DFT results

compound & system & theory & remark & result \\
\hline
reaction Ir(EtCp)(chd)* → Ir(cyclo[C(CH2CH2)CHCHCHCH])(chd)* + H* on Ir(100) & chd: 1,3-cyclohexadiene & r2SCAN+rVV10//rev-vdW-DF2 & this method puts whole depositions too far uphill; an adsorbed state has a lower form, perhaps behind a barrier; an adsorbate's ring lies on the surface, and has nearly left its metal & energy of reaction with all species adsorbed separately -4.68 eV \\
bare Ru(0001) surface & reaction AlHMe2 → AlMe2* + H* (dissociative adsorption), surface cell area 1.01 nm² & r2SCAN+rVV10 & not checked against measurements & reaction energy relative to the separated reactants, product at the best site found -3.22 eV \\
the reaction cyclo[C(CHCH3)CHCHCHCH]* → cyclo[C(CHCH2)CHCHCHCH]* + H* on Rh(100) & - & r2SCAN+rVV10//rev-vdW-DF2 & not checked against measurements & energy of reaction with all species adsorbed separately -0.42 eV \\